Ge13C (I-4m2, No. 119), -2% (001) biaxial strain; r2SCAN+SOC; DOS within ~0.4 eV of EF 0.069 states/eV per atom
AgIn3As2S2 (P-4m2, No. 115); optPBE-vdW; volume per atom 28 Å^3/atom
Cs2CaCl2I2 (I4/mmm), +1.5% uniaxial strain along [100]; r2SCAN+D3(BJ)-ATM+SOC; volume per atom 41 Å^3/atom
silver indium aluminum selenide (Ag2InAlSe4) (I-4, No. 82); r2SCAN+D4; volume per atom 26 Å^3/atom
hafnium niobium nitride (Hf2Nb3N4) (P-3m1, No. 164); r2SCAN; DOS within ~0.2 eV of EF 0.333 states/eV per atom
zirconium vanadium nitride (ZrV2N3) (P4/mmm, No. 123); r2SCAN+rVV10; volume per atom 10 Å^3/atom
Ti2VIr2CuGa2 (P-4m2); MACE-MPA-0 (machine-learned potential); volume per atom 14 Å^3/atom
Ta5TiCN5 (P3m1); LDA; calculated Eg 0.0 eV
Cd7S2Se2Te3 (C2/m, No. 12); PET-OMAD-S (machine-learned potential) (remark: without LO-TO splitting); top zone-centre optical mode 202 cm⁻¹
strontium magnesium oxide (Sr4MgO5) (I4/mmm, No. 139); r2SCAN0+SOC; calculated min. direct gap 5.709 eV
Ba2MgSeO6 (Fm-3m); mBEEF; CBM effective mass 0.33 m₀
BaZnCu2P2 (P-3m1); PBEsol; enthalpy of formation -0.5 eV atom⁻¹
cesium rubidium copper phosphide (Cs3RbCu2P2) (Pm, No. 6), -2.4% (100) biaxial strain; DD-RSH-CAM; calculated Eg 2.1 eV
CaFe2SiP (I4mm, No. 107); HSE06; calculated Eg 0.0 eV
lithium silver aluminum selenide (LiAgAl2Se4) (I-4, No. 82); LDA (remark: without LO-TO splitting); top zone-centre optical mode 378 cm⁻¹
intermetallic HfZrCo2Zn (Imm2, No. 44); PBEsol (remark: without LO-TO splitting); top zone-centre optical mode 264 cm⁻¹